{"formula": "Cu2InLaO4 (11-20) surface", "sg": "P-3m1", "case": "3.6 Å thick film", "xc": "HSE06 hybrid DFT", "average nearest-neighbor distance [Å]": 1.885, "film thickness t from the outermost nuclear positions [Å]": 1.980, "shortest nearest-neighbor distance [Å]": 1.788}
{"formula": "UAg2Tl2Se4", "sg": "C2/m", "case": "(010) surface, 8.3 Å film", "xc": "BEEF-vdW", "average DOS within approximately ±0.2 eV of the Fermi level [states/eV per atom]": 0.355, "spin polarization near E_F [%]": 100, "max. atomic spin moment m_s [Bohr magnetons]": 2.422}
{"formula": "InLaRh", "sg": "P31m", "case": "neutral rhodium-on-indium antisite (Rh_In), 27-atom simulation cell", "xc": "DFT (PBEsol)", "average DOS within approximately ±0.4 eV of the Fermi level [states/eV per atom]": 0.724}
{"formula": "V4CrTe4", "sg": "I4/m", "xc": "DFT (PBEsol)", "volume per atom [Å3/atom]": 19.5}
{"formula": "Sn2Ta (010) surface", "sg": "Fddd", "case": "4.9 Å thick film", "xc": "HSE06 hybrid DFT", "calculated band-gap energy [eV]": 0.00}
{"formula": "Al3Ba2Ga12InSr2", "sg": "I4mm", "xc": "PET-OMat-S (machine-learned potential)", "shear modulus (VRH average) [GPa]": 23.81, "polycrystalline Young's modulus (Hill) [GPa]": 61.02, "ω_max(Γ) of the simulation cell [cm^-1]": 292.4, "enthalpy of mixing ΔH_mix from the P4mm end members BaSrGa6Al2 and BaSrGa6In2 [meV/atom]": -0.753, "ν (Hill average)": 0.281, "longitudinal sound speed in the polycrystalline material [km/s]": 3.838}
{"formula": "CaINSr", "sg": "P-6m2", "case": "sulfur substitutional on iodine (S_I) (next to 6 Ca), 1-in-8 replacement", "xc": "r2SCAN meta-GGA", "net spin magnetization integrated over the cell [Bohr magnetons]": 1, "max. atomic spin moment m_s [Bohr magnetons]": 0.355}
{"formula": "AgAu2Mg3Y3", "sg": "P-62m", "xc": "WC", "average DOS within approximately ±0.4 eV of the Fermi level [states/eV per atom]": 0.787}
{"formula": "As6Ga5In3P2", "sg": "P1", "case": "neutral arsenic-on-phosphorus antisite (As_P) (site 1 of 2), 32-atom supercell, elemental reference states", "xc": "r²SCAN+SOC", "remark": "doubtful: it includes the strain energy of another functional's geometry", "formation energy E_f [eV]": 0.07}
{"formula": "Ga2YZn2 (100) surface", "sg": "I4/mmm", "case": "12.1 Å thick film", "xc": "DFT (PBEsol)", "average DOS within approximately ±0.2 eV of the Fermi level [states/eV per atom]": 0.374}
{"formula": "Co3CuNb2 (110) surface", "sg": "Ama2", "case": "8.5 Å thick film", "xc": "r2SCAN meta-GGA", "workfunction [eV]": 4.07}
{"formula": "Hf4N4TiV", "sg": "Cm", "xc": "optB88-vdW", "remark": "doubtful: it includes the strain energy of another functional's geometry", "enthalpy of mixing ΔH_mix from the C2/m end members Hf2TiN2 and Hf2VN2 [meV/atom]": 7.639}
{"formula": "CuZn2GaTe4", "sg": "I-42m", "case": "As substituting for Te, 1 in 20", "xc": "DFT-LDA", "remark": "doubtful: it includes the strain energy of another functional's geometry", "substitution energy E_sub [eV]": 0.55}
{"formula": "θ-CuGa2 (001) surface", "case": "11.5 Å thick film", "xc": "WC", "remark": "doubtful: it includes the strain energy of another functional's geometry", "E_surf [J/m^2]": 1.06}
{"formula": "Al5MgPt", "sg": "P4/mmm", "case": "neutral aluminum monovacancy (V_Al) (12-fold site), 28-atom supercell, elemental reference states", "xc": "OFR2", "remark": "doubtful: it includes the strain energy of another functional's geometry", "formation energy E_f [eV]": 1.50}
{"formula": "RuSi11Ti6", "sg": "P1", "case": "closely spaced impurity pair", "xc": "DFT (PBEsol)", "average DOS within approximately ±0.4 eV of the Fermi level [states/eV per atom]": 0.480}
{"formula": "TmAl2", "sg": "Fd-3m", "xc": "r2SCAN meta-GGA", "average DOS within approximately ±0.4 eV of the Fermi level [states/eV per atom]": 1.757, "spin polarization near E_F [%]": -71.82, "max. atomic spin moment m_s [Bohr magnetons]": 1.566}
{"formula": "AuRb3Sn4 (100) surface", "sg": "Pmmn", "case": "10.6 Å thick film", "xc": "DFT (PBEsol)", "remark": "doubtful: the gap is so narrow that the bands may be crossed or inverted", "calculated minimum direct band gap [eV]": 0.099}
{"formula": "Sb2Te3", "case": "2D form", "xc": "LAK", "electron affinity (EA) [eV]": 4.27}
{"formula": "CdMgSe3Zn (10-10) surface", "sg": "P63mc", "case": "3.6 Å thick film", "xc": "MACE-MPA-0 (machine-learned potential)", "E_surf [J/m^2]": 0.23}
{"formula": "Ca2RuSi2 (010) surface", "sg": "C2/m", "case": "8.5 Å thick film", "xc": "DFT (PBEsol)", "E_surf [J/m^2]": 1.32}
{"formula": "BeH2", "sg": "I-42d", "case": "(110) surface, 5.6 Å film", "xc": "r2SCAN meta-GGA", "calculated band-gap energy [eV]": 4.60}
{"formula": "Al6As3P2Sb", "sg": "Pmm2", "xc": "r2SCAN meta-GGA", "enthalpy of formation [eV per atom]": -0.58}
{"formula": "Al5InN6Zr12", "sg": "P-62m", "xc": "DFT (PBEsol)", "enthalpy of formation [eV per atom]": -1.22}
{"formula": "MgVO3", "sg": "Cmcm", "xc": "HISS", "calculated HOMO-LUMO gap [eV]": 5.393, "max. atomic spin moment m_s [Bohr magnetons]": 0.798}
{"formula": "BiLa6Se5 (010) surface", "sg": "C2/m", "case": "6.5 Å thick film", "xc": "r2SCAN meta-GGA", "average nearest-neighbor distance [Å]": 2.992, "film thickness t from the outermost nuclear positions [Å]": 4.378, "shortest nearest-neighbor distance [Å]": 2.880}
{"formula": "CNNbTi (110) surface", "sg": "I41md", "case": "4.6 Å thick film", "xc": "HSE06 hybrid DFT", "remark": "doubtful: it includes the strain energy of another functional's geometry", "E_surf [J/m^2]": 3.30}
{"formula": "BiO2Y2", "sg": "I4/mmm", "case": "chlorine substitutional on oxygen (Cl_O), 1-in-10 replacement", "xc": "DFT (PBEsol)", "average DOS within approximately ±0.4 eV of the Fermi level [states/eV per atom]": 0.120}
{"formula": "Nb8W (110) surface", "sg": "I4/mmm", "case": "13.8 Å thick film", "xc": "HSE06 hybrid DFT", "calculated band-gap energy [eV]": 0.00}
{"formula": "MoPt2Se8V", "sg": "P2", "case": "neutral platinum monovacancy (v_Pt) (site 1 of 2), 24-atom simulation cell", "xc": "PBEsol+DMFT", "largest long-lived d-shell local moment in the paramagnetic state [Bohr magnetons]": 0.280, "largest unscreened (instantaneous) d-shell local moment [Bohr magnetons]": 1.833}
{"formula": "N2Pt", "sg": "Pa-3", "case": "tellurium substitutional on platinum (Te_Pt), 1-in-8 replacement", "xc": "vdW-DF3-opt2", "substitution energy E_sub [eV]": 3.78}
{"formula": "TiBi2", "sg": "Fddd", "case": "(010) surface, 5.1 Å film", "xc": "r2SCAN meta-GGA", "average DOS within approximately ±0.2 eV of the Fermi level [states/eV per atom]": 0.725}